DFT results

We ran HSE06 on K2Tl3InBr6 [C2, monoclinic] (+0.5% biaxial strain in the (001) plane) and found that its calculated band gap is 3.24 eV.